Computed values

rhombohedral MgO<sub>7</sub>Zn<sub>6</sub> in R3m by TM (remark: doubtful: it includes the strain energy of another functional's geometry) → formation energy -1.60 eV/atom